First-principles data

1. WNbB4 (space group No. 187), neutral missing boron atom (site 5 of 6), 48-atom supercell, referenced to the pure elements: PBE energy of formation -0.25 eV
2. SnSeS (space group No. 74), neutral missing sulfur atom, 24-atom supercell, referenced to the pure elements: PBE energy of formation 1.12 eV
3. InAlSc4N6 (space group No. 65), neutral aluminum-on-scandium antisite (site 1 of 2), 24-atom supercell, referenced to the pure elements: PET-OMat-S (machine-learned potential) energy of formation 1.93 eV
4. Mo4Se5S3 (space group No. 8), neutral missing selenium atom (site 2 of 5), 24-atom supercell, referenced to the pure elements: revPBE (remark: doubtful: it includes the strain energy of another functional's geometry) energy of formation 2.16 eV
5. Mg3H2Cl4 (space group No. 139), neutral missing magnesium atom (4-fold site), 36-atom supercell, referenced to the pure elements: PBEsol energy of formation 6.08 eV
6. silver subfluoride (Ag2F) (space group P-3m1), neutral Ag vacancy, 27-atom cell, Ag-rich: PET-OMat-S (machine-learned potential) energy of formation 0.57 eV
7. KCaCO3F (space group P-6m2), neutral Ca interstitial, 28-atom cell, from the pure elements: vdW-DF-cx energy of formation 0.83 eV
8. Al9NbTa2 (space group No. 12), neutral interstitial nitrogen atom, 36-atom supercell, referenced to the pure elements: PET-OMat-S (machine-learned potential) energy of formation 0.59 eV
9. Al2AsBi (space group No. 156), neutral missing aluminum atom (next to 1 As and 3 Bi), 36-atom supercell, referenced to the pure elements: MACE-MPA-0 (machine-learned potential) energy of formation 0.43 eV
10. SiGe3N4O2 (space group P1), neutral O vacancy (next to 2 Ge), 30-atom cell, from the pure elements: SevenNet-0+D3(BJ) (machine-learned potential) energy of formation 3.81 eV
11. rutile ruthenia, neutral oxygen self-interstitial, Ru-rich case, periodic cell with 24 atoms: PBE (remark: doubtful: it includes the strain energy of another functional's geometry) energy of formation 4.88 eV
12. Cs2ClBr (space group No. 123), neutral missing cesium atom, 32-atom supercell, referenced to the pure elements: r2SCAN energy of formation 5.08 eV